Simulation summary

Formula  Case  Functional  Remark  Harmonic wavenumber [cm-1]
hydroxylated (101) face of α-cristobalite SiO$_2$ with 4.9 OH nm⁻² present as single silanols  band of the Hf-O stretch of O bonded to Hf and La (mixed with the motion of the slab's own bonds; one mode per cell) at the reacting site after the step La-O-H* + Hf(NMe2)4 → La-O-Hf(NMe2)3* + HNMe2 (earlier: LaCp3 binds at O-H and loses Cp as CpH, then H2O replaces the grafted group's Cp with OH, releasing CpH (twice)), A$_{cell}$ = 1.6 nm²  GGA-PBEsol  such values missed their lab check in r2SCAN+rVV10; another conformer than in r2SCAN+rVV10; other bonds also changed, which the equation doesn't show; the product may have lower forms; less sure, as it couples to atoms that were held  717